Calculated properties

rev-vdW-DF2 predicts that Ba(Sr) (site 1 of 2) in Sr2Cu (#62) (1 out of 16) has a density of states within about 0.4 eV of the Fermi level of 0.808 states/eV per atom.